Calculated properties

[PBEsol] HfVMnSi2 (space group C2/m): energy of formation = -0.55 eV per atom
[r2SCAN] tetragonal Pd4Ag5 (space group I4/mmm): energy of formation = -0.07 eV per atom